[optB88-vdW//rev-vdW-DF2] AlClF₂ on Al-terminated γ-TiAl(110) (remark: the same calculation in rev-vdW-DF2 missed its lab check): E_ad (negative = bound) = -2.24 eV, formation energy w.r.t. Al(s) + HCl(g) + HF(g) + H₂(g) = -6.05 eV
[vdW-DF2] O₂ over a complete fcc-hollow H adlayer on Ru(0001), molecularly adsorbed at 0.99 per nm² (remark: not checked against measurements; at best metastable, as a reacted form is lower in r2SCAN+rVV10; a bond of the surface opens): energy of adsorption, negative when adsorption is favorable = -0.60 eV
[RPBE//r2SCAN+rVV10] bare monoclinic HfO2(-111), reaction Hf(HCOO)2* + HCOOH(g) → Hf(HCOO)3* + H* (on O) at a top Hf atom (originally bonded to 6 O), 1.31 nm² cell (remark: not checked against measurements; a state may be metastable): energy change on ligand uptake = -0.65 eV
[r2SCAN+rVV10] a-SiO₂ with 4.1 F atoms/nm², etch step (*O)2SiF2 + HF(g) + HF(g) → (*O)SiF3 + *OH + HF(g) (HF breaking the Si-O back bond, with a second HF as the proton's relay), at the silicon atom that originally has 1.56 and 1.58 Å Si-F bonds and 1.60 and 1.61 Å Si-O bonds, losing the 1.61 Å bond, 1.45 nm² per cell (remark: a lower adsorbed state, with the proton already passed, may exist; one patch of a glass that a learned potential made; one site of one small amorphous model; the surface is metastable, as it has a lower form): barrier ZPE correction (referenced to the adsorbed initial state) = -0.10 eV, ZPE contribution to E_coads of both molecules before reaction = 0.17 eV
[DFT-HSE06] Ge, P interstitial migration, path: the lowest for long-range travel, charge +1 (remark: a rival form or path lies close; the same calculation in r2SCAN missed its lab check): minimum eigenvalue of ΔP_ij = P_ij(saddle) − ⟨P_ij(ground state)⟩, averaged over orientations, P being the elastic dipole tensor (positive for expansion) = -9.5 eV, middle principal value of the elastic dipole difference between the transition state and the orientational average of the ground state, positive for expansion = 0.4 eV, largest principal value of the saddle-point elastic dipole tensor relative to the orientationally averaged ground-state dipole tensor (positive for lattice expansion) = 5.6 eV
[PBEsol on HSE06 geometries] hexagonal La₂O₃, O-site vacancy adjacent to an O-site vacancy, charge -2, spin 1, on the O site with 6 La at a mean 2.73 Å and the O site with 4 La at a mean 2.39 Å, about Cs symmetry, nucleus: La with 7 O at 2.35 to 2.80 Å, 5.36 Å from the atom with the most spin, mean of 2 alike: net spin within the atom's Voronoi cell = 0.031 electrons
[r2SCAN+rVV10] polar orthorhombic (Pca21) ZrO2 with La on 12.5% of the cation sites and compensating vacancies on 3.12% of the O sites, with the dopants filling adjacent cation planes in turn, normal to the polar phase's b axis, stress-free, Zr28La4O62 cell, uniform polarization reversal with the polar and spacer layers swapping roles (remark: this method missed its lab check; real films switch at far lower fields): intrinsic coercive field from the maximum slope of the switching path, forward = 7.8 MV/cm, intrinsic coercive field from the maximum slope of the switching path, backward = 3.6 MV/cm
[PBE0-D3(BJ)] gaseous PbH4: molecular dipole moment = 0.01 D, highest occupied molecular orbital (HOMO) energy = -8.91 eV, calculated HOMO–LUMO gap = 8.10 eV, E_ZPVE = 64.3 kJ/mol, S°(298 K) = 238 J/(mol K), calculated harmonic wavenumber of the strongest IR absorption band = 1884 1/cm
[HISS] a-InGaZnO₄ with interstitial O, at a site where it rests at charge 0 as a peroxide ion, with O bonded to Zn at 1.95 Å, Zn at 2.06 Å, and O bonded to Ga at 1.90 Å, In at 2.32 Å, Fermi level at the conduction band minimum, against ½O2 (remark: a learned potential made the glass; not checked against measurements, and a related check on crystals missed; a single hole may be bound too weakly; one site in one model): E_f (q = -1) = 0.50 eV
[RPBE on rescaled r2SCAN geometries] Ti₂AlC (P6₃/mmc), H interstitial defect, other low-energy H position, 3 Al + 2 Ti coordination, distance to nearest ideal Al site 1.76 Å (remark: not checked against measurements): relative energy E_rel with respect to the site most favoured by r2SCAN (H with 1 Al and 3 Ti neighbours, no zero-point correction) = 0.20 eV
[r2SCAN with HSE06 band edges] CuAu-ordered Ga₀.₅Al₀.₅As (P4̄m2), Si interstitial defect, chemically ordered alloy, growth conditions giving the lowest formation energy, Δμ(Si) = 0 eV with respect to elemental Si (remark: a lower state may be missing; an unsure finite-size correction; not checked against measurements): formation energy E_f of the defect with charge +3 for a Fermi level at the top of the valence band = 2.31 eV
[ωB97X-D3(BJ)] gaseous TaO(OMe), name: methoxooxotantalum: min. Ta-O distance (centre to ligand) = 1.702 Å, longest center-to-ligand Ta–O distance = 1.849 Å, O–Ta–O interatomic angle = 109 degrees
[rev-vdW-DF2//r2SCAN+rVV10] bare Cu(111), reaction Hf(NMe2)4 → C8H23HfN4* + H* (by C-H scission; Hf(NMe2)4 = tetrakis(dimethylamido)hafnium) at a full inhibitor layer of 1,3-dimethylimidazol-2-ylidene (bound by IMe → C5H7N2* + ½ H2; 3.4 per nm²), less one molecule per cell,, 1.48 nm² cell (remark: not checked against measurements; from a constrained structure, not a true saddle; its electronic state is in doubt; the inhibitors move aside, over an unknown barrier): transition-state energy relative to the separated reactants = 0.81 eV, E_a from the adsorbed state = 1.65 eV
[B2GP-PLYP-D3(BJ)//ωB97X-D3(BJ)] gas-phase dissociative ionization e⁻ + SiMe3(NCO) → SiMe3 + NCO⁺ + 2 e⁻ (remark: not checked against measurements): reaction threshold energy from thermochemistry at 0 K = 17.17 eV
[scalar-relativistic r2SCAN] O + Re system (two neutral atoms in free space), lowest-energy state found, with respect to the isolated atoms (remark: not checked against measurements): energy relative to the separated atoms at R = 0.5 Å = 880.3 eV, energy relative to the separated atoms at R = 0.6 Å = 477.8 eV, energy relative to the separated atoms at R = 0.7 Å = 262.1 eV
[rev-vdW-DF2] Rh(CH₂CHCH)(CO)₂* on the Si-terminated RhSi(011) surface (MnP structure type, axes b < a < c): d_max(C-O) within the adsorbate = 1.18 Å